Q: What does ωB97M-V/SMD//B3LYP-D4 with no outer waters give for [AsO(PO4)(OH)]3− in water (trigonal pyramidal, singlet, ligand bound by 1 phosphoryl O; ligand, in any protonation state: phosphate)?
A: The IAO net charge q(As) is 1.23 e, the partial charge of the coordinated PO4 group in the intrinsic atomic orbital basis is -2.46 e, the IAO partial charge on the oxo oxygen is -1.17 e, the OH ligand charge (IAO) is -0.59 e and the IAO charge on the most positive H is 0.361 e.